crystal, symmetry, case, method, remark, result
Ti, P63/mmc, interstitial He at the I2 stacking fault on (0001), r2SCAN meta-GGA, -, "d_min(He–X) at the minimum-energy site in the fault, X = any neighbouring atom 1.963 angstrom; shortest bond length of He in the bulk-like region away from the fault 1.84 angstrom; relaxation volume at a bulk-like site far from the fault plane 6.8 Å^3"
"hydroxylated monoclinic ZrO2(-111), with 4.5 bridging OH per nm²", -, "surface Zr atom (bonded to 6 O, and to Cl of the adsorbate; 1.6 Å below the adsorbate-free surface's top heavy atom) beside the adsorbed product of the step O-H* + SiH2Cl2 → O-SiH2Cl* + HCl, coverage 0.75 per nm²", r2SCAN on r2SCAN+rVV10 geometries, the product may have lower forms, "ground-state QTAIM charge of Zr 2.64 e; final-state Bader charge of Zr, including the core-hole charge 2.69 e"
beta-Si₃N₄, "P6₃/m, No. 176", "Ga_{Si} center, neutral defect, S = 1/2, concentration 1 × 10²⁰ cm⁻³, directionally averaged", r2SCAN + T-matrix and Boltzmann transport, this method missed its lab check; leaves out scattering by the defect's spin or reorientation; may not be converged in the phonon mesh; this method makes the pure crystal's conductivity far too high; sensitive to a small gap between the defect's levels, κph at 300 K for a 20 nm phonon-boundary scattering length 16.6 W/(m·K); κph at 300 K for a 100 nm phonon-boundary scattering length 29.8 W/(m·K); κph at 300 K for a 1000 nm phonon-boundary scattering length 49.7 W/(m·K)
SiH2(NEt2)2 adsorbed on a free monolayer of h-BN, -, "coverage 0.74 per nm², intact", HSE06-D3//r2SCAN+rVV10, not checked against measurements, "energy of adsorption, negative when adsorption is favorable -0.68 eV"
hafnon (HfSiO₄), -, "vanadium-for-Hf substitution, charge -2, spin 3/2, about C2v symmetry, nucleus: O with 1 Si at 1.60 Å, 1 V at 2.12 Å and 1 Hf at 2.16 Å, 2.12 Å from the atom with the most spin, mean of 2 alike", r2SCAN on HSE06 geometries, "the sign means little, as η is near 1", ¹⁷O quadrupolar coupling constant CQ -2.46 MHz
amorphous ternary oxide containing indium and gallium in a mole ratio of 1 to 2, -, "O atom (bonded to 3 Ga at 1.86 to 2.07 Å), melt-quench model no. 4, without defects", LAK on r2SCAN geometries, "such values missed their lab check; a learned potential made the glass; the sign means little, as η is near 1", C_Q(¹⁷O) -5.22 MHz
reaction Ni(CH2CHCH2)2(g) → Ni(s) + 2 C2H2(g) + 2 CH3(g), -, -, ωB97M-V with measured sublimation enthalpies, this method missed its lab check, reaction enthalpy ΔH at T = 298 K 5.30 eV
gaseous Hf(OMe)4(OMe2), -, name: (dimethyl ether)tetramethoxohafnium, r2SCAN-D4//ωB97X-D3(BJ), not checked against measurements, first vertical ionization energy 8.18 eV; adiabatic ionisation potential (AIP) for forming the rearranged cation 7.88 eV
SiH₃CH₃ adsorbed on Si-terminated NbSi₂(101̄2) precovered with 16.3 F per nm², -, slab area 1.53 × 10⁻¹⁴ cm² per cell, rev-vdW-DF2, this method missed its lab check on clean surfaces; the surface itself rearranges; it may split as it lands; the layer has a lower arrangement that the search missed; may include a further rebuilding of the surface; it binds differently on the clean surface, change in adsorption energy relative to the clean surface (positive = weaker binding) 0.57 eV
fluorinated (1̄11) surface of monoclinic ZrO₂ with 18.0 F atoms per nm², -, "reaction Zr(tfac)* + F* + Htfac(g) → Zr(tfac)2* + HF(g) (tfac = trifluoroacetylacetonate) at a top Zr atom (originally bonded to 6 F; already out on the surface, 6.4 Å from its lattice site), surface: rebuilt, cell area: 1.33 nm²", RPBE//r2SCAN+rVV10, "not checked against measurements; crowded by its periodic images; the surface has many rebuilt forms, and lower ones may exist; the surface is metastable, as it has a lower form", reaction energy of the ligand's uptake 0.42 eV
additional Zn atom in BPSG containing three B and two P atoms for every 14 Si atoms, -, "charge state q = 0, arithmetic mean over cells", r2SCAN+rVV10 on r2SCAN geometries, not checked against measurements; the glass is a bond-switching model, Em for migration 10 Å away from the lowest-energy site 2.08 eV
amorphous In-Zn oxide (In:Zn = 1:2), -, "Zn atom (bonded to 4 O; 3.34 Å from the defect) at interstitial H (charge -1; as H on metal; nearest metals Zn at 1.7 Å, Zn at 2.0 Å, In at 2.0 Å, In at 2.8 Å and Zn at 3.3 Å)", r2SCAN meta-GGA, "not checked against measurements; a learned potential made the glass; it may ionize in a larger cell; usually not the lowest form at this charge; without the cell's charged background, about 0.2 eV higher per unit of positive charge; with the core hole its sign may differ", "ΔEB(Zn 1s, initial state) with respect to the pristine-film Zn average 0.12 eV; initial-state Zn 1s core-level binding energy shift relative to the same atom in the defect-free structure -0.25 eV"
AlH₃(N(CH₃)₃)* → AlH₃* + N(CH₃)₃* on Ru(0001) precovered with 9.8 O per nm², -, slab area 1.02 × 10⁻¹⁴ cm² per cell, RPBE//rev-vdW-DF2, "the barrier may be too high, as the path starts above the reactants' lowest state; any barrier to entering the layer is left out", TS energy vs. gas-phase reactant -0.64 eV
amorphous In-Ga-Zn-O (In:Ga:Zn = 1:2:1), -, "In atom (bonded to 6 O; 2.67 Å from the defect) at interstitial H (charge +1; as a hydroxyl; nearest metals Ga at 2.5 Å, In at 2.7 Å, In at 3.0 Å, Zn at 3.0 Å and Ga at 3.1 Å)", r2SCAN meta-GGA, "such values missed their lab check, which had only other elements; a learned potential made the glass", ¹¹⁵In quadrupolar coupling constant C_Q 93 MHz; asymmetry parameter of the nuclear quadrupole interaction 0.28
amorphous SiO₂ with 1.4 × 10¹⁴ free OH groups/cm², -, "etch step (*O)3Si(OH) + HF(g) + H2O(g) → (*O)2SiF(OH) + *OH + H2O(g) (HF breaking the Si-O back bond, with H2O as the proton's relay), Si site with initial Si-O bond lengths of 1.62, 1.64, 1.64 and 1.66 Å, cleavage of the 1.66 Å bond, 1.45 nm² surface cell", HSE06-D3(BJ)//r2SCAN+rVV10 with a ωB97M-V cluster correction, "r2SCAN+rVV10 missed its lab check on barriers; a lower path may exist; one patch of a glass that a learned potential made; one site of one small amorphous model; the saddle covers only part of the step; the surface is metastable, as it has a lower form", "activation energy from the adsorbed state 0.48 eV; transition-state energy minus the sum of the isolated reactant energies -0.62 eV; transition-state energy relative to the adsorbed products 2.15 eV; overall Ea (max. rise from any state to a later one, incl. desorption) 0.60 eV"
single Co atom adsorbed on Cu(100) at a biaxial strain of −3%, -, -, r2SCAN+rVV10, this method missed its lab check on metal adatoms, "adatom adsorption energy E_ads (gas-phase atom as zero, negative if bound) -3.411 eV"
one N atom on free-standing monolayer 1H-MoS2 with O in place of one S of the upper face, -, -, RPBE-D3(0) on r2SCAN+rVV10 geometries, barely checked against measurements; bonds of the sheet break open, "relative energy at the most stable site, ½ N₂ reference 3.64 eV; deepest-site energy with respect to the adsorbed atom on the undefected layer 0.04 eV"
amorphous In-Ga-Zn oxide (In:Ga:Zn = 3:2:1), -, "Ga atom (bonded to 5 O; to 4 O without the defect; 3.94 Å from the defect) at an O vacancy (charge +2; the missing O was bonded to 3 In and 1 Ga; nearest metals In at 2.3 Å, In at 2.4 Å, Ga at 2.4 Å, In at 2.5 Å and Ga at 3.7 Å)", LAK on r2SCAN geometries, such values missed their lab check; a learned potential made the glass, ⁷¹Ga quadrupolar coupling constant C_Q -7.7 MHz
"interstitial Be impurity in hydrogenated silicon nitride dielectric (amorphous SiN:H, [H] = 20 at.%)", -, "total cell charge +1, mean over cells of the lowest-energy site", r2SCAN meta-GGA, the glass is a bond-switching model; an electronic state is unsure; the guest binds to a flaw of the glass in some cells, Bader charge on the Be atom 1.72 e; total magnetization 1 Bohr magnetons
amorphous In-Ga-Zn oxide (In:Ga:Zn = 5:1:3), -, "Zn atom (bonded to 5 O; to 4 O without the defect; 3.18 Å from the defect) at interstitial H (charge -1; as a hydroxyl; nearest metals Zn at 2.5 Å, Zn at 2.8 Å, In at 2.8 Å, In at 2.8 Å and Zn at 2.8 Å)", LAK on r2SCAN geometries, "such values missed their lab check; a learned potential made the glass; it may ionize in a larger cell; metals trap two of the electrons, and in HSE06 such forms are almost never as stable as charge +1; includes a lasting rearrangement of the glass; the sign means little, as η is near 1", ⁶⁷Zn NQCC (C_Q) -23.8 MHz
wurtzite ZnO, "P6₃mc, No. 186", "Ptᵢ migration, path: the lowest for long-range travel within one plane, charge +1", r2SCAN meta-GGA, a rival form or path lies close; the supercell may bias an open shell's anisotropy; not checked against measurements, "lowest eigenvalue of the saddle-point elastic dipole tensor relative to the orientation-averaged ground state (positive for lattice expansion) -3.2 eV; ΔP2 (ΔP1 ≤ ΔP2 ≤ ΔP3), principal values of the saddle-point elastic dipole minus the orientation-averaged ground-state dipole, positive = expansive -1.0 eV; highest principal value of the activation elastic dipole tensor (saddle point minus orientation-averaged ground state, positive for expansion) 1.8 eV"
the reaction SiH3N(CH3)2* → N(CH3)2* + SiH3* on Co/Si-terminated CoSi(100) precovered with 0.6 iPr-dad per nm², -, "1.56 nm² cell, iPr-dad: 1,4-diisopropyl-1,4-diazabutadiene", r2SCAN+rVV10//rev-vdW-DF2, "the same calculation in rev-vdW-DF2 missed its lab check on clean surfaces' barriers; the energy of spin polarization is rev-vdW-DF2's; only an estimate, as no saddle converged; the slab's lower magnetic state isn't used", TS energy vs. gas-phase reactant -0.94 eV
2×2 In adatom structure of clean InN(0001), -, "reaction Al(CH3)3(g) → Al(CH3)2* + CH3* (dissociative adsorption; Al(CH3)2 goes to the In rest atom and CH3 to the In adatom) at an adatom and the nearest rest atom (bare In and bare In), slab model with a 1.30 nm² lateral cell", HSE06-D3(BJ)//r2SCAN+rVV10, r2SCAN+rVV10 missed its lab check on barriers, "forward barrier, highest climb from a minimum to a saddle point 0.22 eV; ΔE‡ measured from the infinitely separated reactants -1.34 eV; reverse reaction barrier measured from an intermediate 0.13 eV; energetic span of the reaction path (largest rise from any state to a later one) 0.22 eV"
"OH/H-terminated Si₀.₅Ge₀.₅(100) (OH on Si and H on Ge in each dimer, alternating sides of the row)", -, "etch step (*GeH)(*Si)2Si(OH) + H2O(g) + H2O(g) → (*GeH)(*Si)Si(OH)2 + *SiH + H2O(g) (H2O breaking the Si-Si back bond, with a second H2O as the proton's relay), silicon atom with starting bonds of 1.66 Å to oxygen, 2.35 and 2.36 Å to silicon and 2.47 Å to germanium, losing the 2.36 Å bond, 1.22 nm² simulation cell", transition-state theory on HSE06-D3(BJ)//r2SCAN+rVV10 with a ωB97M-V cluster correction, r2SCAN+rVV10 missed its lab check on barriers; one random arrangement of the alloy, log10 of the rate constant in s⁻¹ for reaction from the adsorbed state at 25 °C -19.8; log10 of the rate constant in s⁻¹ for reaction from the adsorbed state at 250 °C -6.8; log10 of the rate constant in s⁻¹ for reaction from the adsorbed state at 600 °C 0.1
a shorted capacitor of polar (Pca21) Hf0.5Zr0.5O2 (111) between Ir(111) electrodes, -, "6 cation planes thick, ordered alloy, fcc Ir strained to fit the film, abrupt single-domain model, polarization counted from cubic fluorite, with 1/2 O added and 1/2 H added for each outermost cation at its top interface, polarized away from the top interface", RPBE on r2SCAN+rVV10 geometries, not checked against measurements; includes any change in the interface's reconstruction, "interfacial OH formation energy relative to the stoichiometric interface, with O₂ and H₂ at 0 K and no corrections -1.80 eV per OH added"
rock-salt MgO, -, "(Ga_{Mg}–B_{Mg}) defect complex, charge +1, spin 1/2, about Cs symmetry, nucleus: Ga with 6 O at 1.96 to 2.13 Å, part of the defect, 3.47 Å from the atom with the most spin", HSE06 hybrid DFT, this charge is never the stable one; the isotropic part lacks core polarization, isotropic hyperfine parameter a(⁶⁹Ga) 4.91 MHz; dipolar hyperfine coupling T(⁶⁹Ga) (A∥ = A_iso + 2T) 0.25 MHz
"Co/TaC(100) (single adatom, bare surface)", -, -, r2SCAN+rVV10, this method missed its lab check on metal adatoms; functionals disagree on its spin, "adatom adsorption energy E_ads (gas-phase atom as zero, negative if bound) -2.966 eV"
monolayer boron phosphide on a polar monolayer of α-In2Se3-type Ga2Se3, -, "2×2 on √3×√3 cells, rotated by 30°, the polar layer strained to fit, the polar layer's dipole towards boron phosphide, which lies on its fourfold side", rev-vdW-DF2, not checked against measurements, valence band maximum with respect to the top-surface vacuum level -4.708 eV; CBM energy referenced to the top-surface vacuum level -4.418 eV
zinc-blende ZnS, "F4̄3m, No. 216", "Li–vacancy pair moving on the Zn sublattice, path: the lowest for long-range travel, charge -3", r2SCAN meta-GGA, the pair may not be bound; not checked against measurements, "Em 1.19 eV; migration volume (positive if pressure raises the barrier) -1.4 Å^3; dE_m/dε for in-plane biaxial strain, (001) plane (ε > 0 in tension, min. over orientations) -31 meV/%; rate of change of the diffusion barrier with equibiaxial tensile strain in the (001) plane, highest value over orientations 78 meV/%; (∂Em/∂ε)_min over orientations, uniaxial stress along [110], tension positive -17 meV/%; maximum strain derivative of the migration barrier over orientations, uniaxial stress along [110] (tensile strain positive) 54 meV/%"
polar orthorhombic (Pca21) HfO2 with Gd on 6.25% of the cation sites and compensating vacancies on 1.56% of the O sites, -, "(001) film at -2% biaxial strain, one quasi-random Hf30Gd2O63 cell, uniform polarization reversal with oxygen crossing the cation planes, through Pbcm", HSE06 on r2SCAN+rVV10 geometries, 4f levels left out, calculated band gap Eg (at the transition state) 4.57 eV
amorphous Ni₆₀Al₁₅C₂₅ (a-Ni₆₀Al₁₅C₂₅), -, "melt-quenched, collinear ferromagnetic initialisation", LDA on PBEsol geometries, some light atoms bonded to each other; a learned potential made the glass, average size of the atomic magnetic moments 0.00 Bohr magnetons; maximum atomic magnetic moment magnitude 0.00 Bohr magnetons
gaseous Ge(hmds)2, -, name: bis(bis(trimethylsilyl)amido)germanium, binary-encounter-Bethe (BEB) theory on Hartree-Fock orbitals with an ωB97M-V threshold, not checked against measurements, total electron-impact ionization cross section at 50 eV 50.5 Å²; total electron-impact ionization cross section at 70 eV 53.2 Å²; total electron-impact ionization cross section at 100 eV 51.3 Å²; total electron-impact ionization cross section at 200 eV 40.0 Å²; total electron-impact ionization cross section at 500 eV 23.1 Å²; total electron-impact ionization cross section at 1000 eV 13.9 Å²